{"compound": "bare m-HfO2(001) surface", "system": "surface Hf atom (bonded to 5 O, and to N of the adsorbate; 0.6 Å below the adsorbate-free surface's top heavy atom; one of 2 alike) beside intact adsorbed Hf(NMe2)4, adsorbed at an areal density of 0.95/nm²", "method": "HSE06 ΔSCF on r²SCAN+rVV10 geometries", "remark": "its lab check passed, but had no case like this; the surface is metastable, as it has a lower form; partly dissociated, with a bond stretched by over 18%; includes a rearrangement of the slab; its calibration, in a metal, may not carry over; less sure for a transition metal in a compound", "core-level Hf 4f7/2 binding energy (from the vacuum level of the adsorbate-free surface, calibrated to one measured line) [eV]": 21.75}